At the PBE0 level, Si₂GeSn (space group Pmm2) (+0.75% equibiaxial strain in (001)) (remark: doubtful: the step to a band edge, which was taken from another method's bands, may not hold here) shows a calculated smallest direct gap of 1.551 eV.

At the DFT (r2SCAN) level, NbSiAs (space group P4/nmm) (+1% biaxial strain in the (001) plane) shows a resistivity times mean free path, ρλ (along c) of 59.51 10⁻¹⁶ Ω m², an energy relative to the unstrained cell of 3.453 meV/atom and a mean in-plane stress, positive in tension of 3.356 GPa.

At the revPBE level, Al₂CuNi (space group P4/mmm) shows a volume of 12.8 Å³ per atom.

At the DFT (PBEsol) level, Ti₂CSn MAX phase (-1% axial strain in the [0001] direction) shows a density of states within about 0.2 eV of the Fermi level of 0.443 states/eV per atom, an energy relative to the unstrained cell of 1.150 meV/atom and a uniaxial stress, positive in tension of -2.514 GPa.

At the PBEsol on HSE06 bands + spin-orbit coupling level, Al₂AsSb (space group P4̄m2) (+1% equibiaxial strain in (001)) shows an electron mobility at 300 K (mean over directions) of 1404 cm²/(V s), an electron mobility at 300 K (in the strained plane, on average) of 1399 cm²/(V s) and an electron mobility at 300 K (normal to the strained plane) of 1414 cm²/(V s).

At the PET-OMat-S (machine-learned potential) level, AlGa₂ScN₄ (space group P4̄2m) shows a bulk modulus of 160 GPa.

According to DFT (LDA), IrRu (space group P4/mmm) has a volume of 13.5 Å³ per atom.

At the DFT (r2SCAN) level, In₂NP (space group R3m) shows a density of states within about 0.2 eV of the Fermi level of 0.099 states/eV per atom.